First-principles data

Formula; Space group; Case; Method; Remark; Result; measured
wurtzite ZnO; P63mc; In on Zn's site; r2SCAN with HSE06 band edges; further charges may be stable; (+/0) defect level above the top of the valence band 2.49 eV; ZnO (P63mc): defect level below the conduction band = 63 meV (for In, donor)
Fe3 Hf2 Sn1; P6₃/mmc, #194; -; r2SCAN with spin–orbit coupling; -; "hafnium orbital moment m_orb for S ∥ c -0.040 μB; orbital magnetic moment of hafnium with spins along the a axis -0.039 μB"; -
Ni1 Pt1 Ru1 Ti1; Pmmm, #47; -; r2SCAN; -; "principal component of the electric field gradient at the platinum site 11.9 ×10²¹ V/m²; EFG asymmetry parameter η at the Pt site 0.31"; -
bixbyite In₂O₃; -; P substituting for O (P(O)), under the most favorable growth conditions for the defect; r2SCAN with HSE06 band edges; further charges may be stable; "ΔE_f(q = +3) with the Fermi energy at the VBM -2.91 eV; ΔE_f(q = +1) with the Fermi energy at the VBM 1.36 eV"; -
Au2 Pd5 Y1; Pbam, #55; -; r2SCAN; -; "principal component of the electric field gradient at the gold site -8.55 ×10²¹ V/m²; EFG asymmetry parameter η at the Au site 0.36; magnitude of the Au quadrupole coupling constant 113 MHz; Au NQR frequency ν_NQR (highest line) 57.8 MHz"; -
CuIn5Se4S4; P-42m; holes; r2SCAN with spin–orbit coupling; "The undoped crystal's own electrons and holes change the coefficient by 10 μV/K or more up to 10¹⁹ per cm³ at 600 K and up to 10²⁰ at 900 K, and the second set's often at heavier doping and lower temperature too. Those values, of which some even have their sign reversed, hang on the gap, and on giving electrons and holes the same relaxation time. r2SCAN usually makes a gap too narrow. HSE06 gives these bands a gap of 1.34 eV; The holes are so heavy that they may hop rather than move in bands, which the calculation assumes"; "maximum PF/τ at 300 K 15 ×10¹⁰ W/(m K² s); maximum PF/τ at 600 K 18 ×10¹⁰ W/(m K² s)"; -
NiAs-type CrSb; P63/mmc; -; r2SCAN with spin–orbit coupling; -; "magnetocrystalline anisotropy K 1.82 MJ/m³; MCA energy 0.48 meV per magnetic atom"; -
MnRu4Al3; Pmmm; -; r2SCAN with spin–orbit coupling; -; "manganese orbital moment m_orb for S ∥ c 0.022 μB; orbital magnetic moment of manganese with spins along the b axis 0.023 μB"; -
K5AuAs2; P63/mmc; electrons; HSE06 with spin–orbit coupling; -; "maximum PF/τ at 300 K 2.2 ×10¹⁰ W/(m K² s); maximum PF/τ at 900 K 11 ×10¹⁰ W/(m K² s)"; -
Au1 Ge1 Te1; P2₁/c, #14; recoil-free γ-ray resonance absorption by gold-197; r2SCAN+rVV10; -; "electric quadrupole splitting at the gold nucleus 2.29 mm/s; principal component of the electric field gradient at the gold site 21.3 ×10²¹ V/m²; EFG asymmetry parameter η at the Au site 0.24"; -
Au1 S6 Y3; P-1, #2; -; r2SCAN; -; "rms displacement of S along the a axis at 298 K 0.101 Å; root-mean-square displacement of sulfur atoms along b at 298 K 0.089 Å; rms thermal displacement of S atoms parallel to c at 298 K 0.093 Å"; -
Mn2 Ti1 V1; P4/mmm, #123; -; r2SCAN; -; "elastic stiffness C13 -6.0 GPa; elastic stiffness C33 74.9 GPa"; -
Ca1 Ge2 O5; Pbam, #55; Ca-on-Ge antisite defect (Ca(Ge)), 4h position, fractional coordinates 0.11, 0.65, 0.5; DD-RSH-CAM; further charges may be stable; (0/-) defect level above the top of the valence band 2.54 eV; -
Ir1 La3 Mg3 Pt2; P-62m, #189; -; r2SCAN; -; "principal component of the electric field gradient at the platinum site 22.1 ×10²¹ V/m²; EFG asymmetry parameter η at the Pt site 0.00"; -
Mg1 Ru1 Sc4; P4/mmm, #123; -; r2SCAN; -; "antiferromagnetic ordering temperature 216 K; paramagnetic Curie–Weiss temperature 240 K"; -
Ba2Mn2F11; P32; -; r2SCAN+U shifted to the HSE06 gap; -; direct-transition absorption onset at α = 10 × 10⁴ cm⁻¹ 2.96 eV; -
NbCrP; Pnma; -; r2SCAN with spin–orbit coupling; -; "orbital magnetic moment of chromium with spins along the b axis 0.010 μB; orbital magnetic moment of chromium with spins along the a axis 0.009 μB"; -
YIr2Ga2; I4/mmm; -; r2SCAN; -; "principal component of the electric field gradient at the iridium site 13.6 ×10²¹ V/m²; EFG asymmetry parameter η at the Ir site 0.00; magnitude of the Ir quadrupole coupling constant 269 MHz; Ir NQR frequency ν_NQR (highest line) 134 MHz"; -
As4 Ga2 Mg1 Sn1; I-42m, #121; Cr substituting for Sn (Cr(Sn)); HSE06; -; "(0/-) defect level above the top of the valence band 0.32 eV; (0/-) defect level below the bottom of the conduction band 0.84 eV"; -
Co1 H3 Zr1; Cmcm, #63; -; r2SCAN with spin–orbit coupling; -; "magnetocrystalline anisotropy K 0.042 MJ/m³; MCA energy 0.011 meV per magnetic atom"; -
Fe2 Ga5 Ti4; P2/m, #10; -; r2SCAN with spin–orbit coupling; -; "orbital magnetic moment of iron with spins along the b axis 0.031 μB; μ_orb of Fe (spins ∥ [1 0 −0.43]) 0.032 μB"; -
Au1 Ni2 Pt6; C2/m, #12; -; r2SCAN; -; "magnitude of the Au quadrupole coupling constant 144 MHz; Au NQR frequency ν_NQR (highest line) 79.7 MHz"; -
Sb (0001) on an orthorhombic perovskite-structured LaInO₃ (010) substrate; -; -; r2SCAN+rVV10 with HSE06 band edges; -; Schottky barrier Φ_n 1.23 eV; -
NaSr2CeF8; I-4m2; -; HSE06; -; max abs(m) in Ce atomic spheres 0.95 μB; -
Fe1 Ni3; I4/mmm, #139; -; r2SCAN with spin–orbit coupling; -; "iron orbital moment m_orb for S ∥ c 0.053 μB; orbital magnetic moment of iron with spins along the a axis 0.056 μB"; -
BaHg(SeO4)2; R-3; -; r2SCAN; -; "principal component of the electric field gradient at the mercury site -3.32 ×10²¹ V/m²; EFG asymmetry parameter η at the Hg site 0.00"; -
Bi1 I1 Te1; P3m1, #156; geometry: r2SCAN-rVV10; G0W0 and the Wannier-Mott model, for the lowest exciton, which may be dark or indirect; with the binding by the Wannier–Mott model; calculated E_g^opt 1.79 eV; optical gap = 0.46 eV (E parallel to c, possibly direct transition)
C₁₈H₁₆B₂F₈N₄; P-1, #2; -; r2SCAN+rVV10 shifted to the HSE06 gap; -; Abbe value 5.1; -
Hg2 Pb1 Rb2 Te4; C2/m, #12; -; r2SCAN+rVV10; -; "principal component of the electric field gradient at the mercury site 19.0 ×10²¹ V/m²; EFG asymmetry parameter η at the Hg site 0.80; magnitude of the Hg quadrupole coupling constant 178 MHz; Hg NQR frequency ν_NQR (highest line) 98.1 MHz"; -
Nb3Rh2Ir3; Pmmm; -; r2SCAN; -; principal component of the electric field gradient at the rhodium site 0.69 ×10²¹ V/m²; -
SiC (110) (F-43m) on Bi₄Ge₃O₁₂ (110); -; -; r2SCAN+rVV10 with HSE06 band edges; this method missed its lab check; E_c(SiC) - E_c(Bi₄Ge₃O₁₂) -0.54 eV; -
theta-Al₂O₃; C2/m, #12; Si–vacancy defect pair (Si(Al)–V(O)); HSE06; -; "binding energy (energy released on pairing) for (Si(Al)-V(O))⁺ formed from Si(Al)⁺ + V(O)⁰ 0.40 eV; binding energy (energy released on pairing) for (Si(Al)-V(O))⁰ formed from Si(Al)⁰ + V(O)⁰ 1.16 eV; binding energy (energy released on pairing) for (Si(Al)-V(O))⁻ formed from Si(Al)⁻ + V(O)⁰ 1.27 eV"; -